DFT results

formula & symmetry & functional & remark & formation energy referenced to the P-62m phases of Hf5Al and Zr5Al [meV atom⁻¹] \\
\hline
Hf2Zr3Al & Amm2 & HSE06 & doubtful: it includes the strain energy of another functional's geometry & 2.284 \\